Calculated properties

Au$_{5}$Ga$_{2}$Al$_{2}$ (P$\bar{1}$) by r2SCAN -> per-atom electron population of the occupied Au(5d) states 9.6, band center ε_5d − E$_{F}$ of occupied Au states -5.23 eV, per-atom electron population of the occupied Ga(4s) states 1.3, band center ε_4s − E$_{F}$ of occupied Ga states -6.54 eV, per-atom electron population of the occupied Ga(4p) states 2.3, band center ε_4p − E$_{F}$ of occupied Ga states -4.14 eV
klockmannite CuSe by r2SCAN -> per-atom electron population of the occupied Cu(3d) states 9.7, band center ε_3d − E$_{F}$ of occupied Cu states -2.28 eV, per-atom electron population of the occupied Se(4p) states 4.6, band center ε_4p − E$_{F}$ of occupied Se states -3.89 eV
Nd$_{3}$SbO$_{7}$ (Cmcm) by r2SCAN -> per-atom electron population of the occupied O(2p) states 4.9, VBM-referenced center of mass of the occupied O 2p partial DOS -1.89 eV
InOF (Fddd) by r2SCAN -> per-atom electron population of the occupied In(5s) states 0.5, VBM-referenced center of mass of the occupied In 5s partial DOS -4.79 eV, per-atom electron population of the occupied In(5p) states 0.6, VBM-referenced center of mass of the occupied In 5p partial DOS -3.25 eV, per-atom electron population of the occupied O(2p) states 4.9, VBM-referenced center of mass of the occupied O 2p partial DOS -1.94 eV
GaSbF$_{6}$ (C2/m) by r2SCAN -> per-atom electron population of the occupied Ga(4s) states 0.4, VBM-referenced center of mass of the occupied Ga 4s partial DOS -7.24 eV, per-atom electron population of the occupied Ga(4p) states 0.6, VBM-referenced center of mass of the occupied Ga 4p partial DOS -5.09 eV, per-atom electron population of the occupied Sb(5s) states 1.8, VBM-referenced center of mass of the occupied Sb 5s partial DOS -5.36 eV
BaSr$_{6}$Ca$_{8}$ (R$\bar{3}$) by r2SCAN -> per-atom electron population of the occupied Ba(5p) states 6.0, band center ε_5p − E$_{F}$ of occupied Ba states -14.55 eV
Ta$_{2}$Mo (I4/mmm) by r2SCAN -> per-atom electron population of the occupied Ta(5d) states 3.9, band center ε_5d − E$_{F}$ of occupied Ta states -1.91 eV, per-atom electron population of the occupied Mo(4d) states 5.4, band center ε_4d − E$_{F}$ of occupied Mo states -1.95 eV
SrIr$_{3}$Si$_{7}$ (R$\bar{3}$c) by r2SCAN -> per-atom electron population of the occupied Ir(5d) states 8.1, band center ε_5d − E$_{F}$ of occupied Ir states -3.51 eV, per-atom electron population of the occupied Si(3p) states 2.7, band center ε_3p − E$_{F}$ of occupied Si states -4.38 eV
Ti$_{7}$GaN$_{2}$ (Fm$\bar{3}$m) by r2SCAN -> per-atom electron population of the occupied N(2p) states 4.2, band center ε_2p − E$_{F}$ of occupied N states -5.24 eV
Mg2IrIn (P63/mmc) by r2SCAN -> per-atom electron population of the occupied Ir(5d) states 8.5, band center ε_5d − E$_{F}$ of occupied Ir states -2.37 eV, per-atom electron population of the occupied In(5s) states 1.4, band center ε_5s − E$_{F}$ of occupied In states -6.08 eV, per-atom electron population of the occupied In(5p) states 2.7, band center ε_5p − E$_{F}$ of occupied In states -3.13 eV
Y$_{3}$IrAl$_{3}$SnGe (P$\bar{6}$) by r2SCAN -> per-atom electron population of the occupied Sn(5s) states 1.2, band center ε_5s − E$_{F}$ of occupied Sn states -8.29 eV, per-atom electron population of the occupied Sn(5p) states 3.0, band center ε_5p − E$_{F}$ of occupied Sn states -2.97 eV, per-atom electron population of the occupied Ge(4s) states 1.3, band center ε_4s − E$_{F}$ of occupied Ge states -9.20 eV
Sc2PtAl3 (P63/mmc) by r2SCAN -> per-atom electron population of the occupied Sc(3d) states 1.8, band center ε_3d − E$_{F}$ of occupied Sc states -1.81 eV, per-atom electron population of the occupied Pt(5d) states 9.0, band center ε_5d − E$_{F}$ of occupied Pt states -4.28 eV, per-atom electron population of the occupied Al(3p) states 2.5, band center ε_3p − E$_{F}$ of occupied Al states -3.51 eV
Cr$_{2}$Pt$_{9}$Au (P4/mmm) by r2SCAN -> per-atom electron population of the occupied Cr(3d) states 4.9, band center ε_3d − E$_{F}$ of occupied Cr states -2.23 eV, per-atom electron population of the occupied Pt(5d) states 9.0, band center ε_5d − E$_{F}$ of occupied Pt states -3.47 eV, per-atom electron population of the occupied Au(5d) states 9.7, band center ε_5d − E$_{F}$ of occupied Au states -4.44 eV
CsAuP2S7 (C2/c) by r²SCAN+rVV10 -> per-atom electron population of the occupied Cs(5p) states 6.0, VBM-referenced center of mass of the occupied Cs 5p partial DOS -7.11 eV, per-atom electron population of the occupied Au(5d) states 9.1, VBM-referenced center of mass of the occupied Au 5d partial DOS -4.16 eV, per-atom electron population of the occupied P(3p) states 2.8, per-atom electron population of the occupied S(3p) states 4.5
Rb$_{2}$Cr$_{2}$O$_{7}$ (P$\bar{1}$) by r2SCAN -> per-atom electron population of the occupied Rb(4p) states 6.0, VBM-referenced center of mass of the occupied Rb 4p partial DOS -7.99 eV, per-atom electron population of the occupied Cr(3d) states 3.9, VBM-referenced center of mass of the occupied Cr 3d partial DOS -3.43 eV, per-atom electron population of the occupied O(2p) states 4.7, VBM-referenced center of mass of the occupied O 2p partial DOS -1.95 eV
Ca$_{2}$Ni$_{16}$Ga (R3m) by r2SCAN -> per-atom electron population of the occupied Ni(3d) states 8.9, band center ε_3d − E$_{F}$ of occupied Ni states -2.09 eV, per-atom electron population of the occupied Ga(4s) states 1.3, band center ε_4s − E$_{F}$ of occupied Ga states -7.72 eV, per-atom electron population of the occupied Ga(4p) states 2.6, band center ε_4p − E$_{F}$ of occupied Ga states -4.51 eV